Simulation summary

We ran PBE0-D3(BJ)//ωB97X-D3(BJ) on the reaction Rh(CO)(NO)(g) + e⁻ → Rh(CO)(g) + NO⁻(g) (remark: not checked against measurements) and found that its thermodynamic threshold (T = 0 K) is 2.10 eV.

We ran B2GP-PLYP-D3(BJ)//ωB97X-D3(BJ) on the gas-phase dissociative electron attachment e⁻ + InMe2(OAc) → InMe2⁻ + OAc (remark: not checked against measurements) and found that its thermodynamic threshold (T = 0 K) is 3.33 eV.